DFT results

PBEsol ΔSCF on HSE06 geometries run on SiO2/4H-SiC(1-100) stack, Si atom (bonded to 4 O at 1.59 to 1.65 Å; 3.3 Å from the defect's centre; 2.0 Å into the amorphous SiO2 from the interface) at a Si dangling bond (backed by three C) (charge 0; spin moment 1 μB; 0.4 Å into the 4H-SiC from the interface) in a stack (remark: atoms' shifts narrowly missed their lab check; one small model of the interface; the frozen core made Si's shifts 12% too large in test molecules; includes this model's interface dipole) finished: initial-state part of the Si 2p shift (relative to the mean line inside the 4H-SiC without the defect) = 0.75 eV, final-state (screening) part of the Si 2p shift (relative to the mean line inside the 4H-SiC without the defect) = 1.08 eV
r²SCAN ΔSCF run on AlAs, Si substituting for Al complexed with an As monovacancy, charge 0, atom: Si with 3 As at 2.46 Å, part of the defect (remark: such values missed their lab check; one k-point can split like atoms by about 0.3 eV; the frozen core may make Si's shifts 10 to 20% too large) finished: initial-state part of the Si 2p shift (relative to Si on Al's site at charge +1) = -1.71 eV
PBEsol ΔSCF on HSE06 geometries run on Si3N4 on Si(001), Si atom (bonded to 3 Si at 2.35 to 2.41 Å; 2.1 Å from the defect's centre; 5.1 Å into the Si from the interface) at a Si vacancy (charge -1; spin moment 1 μB; 3.8 Å into the Si from the interface) in a stack (remark: atoms' shifts narrowly missed their lab check; one small model of the interface; atoms move off their sites; the frozen core made Si's shifts 12% too large in test molecules) finished: initial-state part of the Si 2p shift (relative to the same atom without the defect) = -0.49 eV, final-state (screening) part of the Si 2p shift (relative to the same atom without the defect) = -0.36 eV